Calculated properties

a Wulff-shaped particle of brookite (Pbca) TiO2, bare, from bulk and surface energies alone; LDA on r2SCAN+rVV10 geometries (remark: the same calculation in r2SCAN+rVV10 missed its lab check; probably wrong, as the bulk phases come out in the wrong order; rough under about 2 nm); equivalent sphere diameter above which it is more stable than the rutile (P42/mnm) phase (at that phase's density): 1.5 nm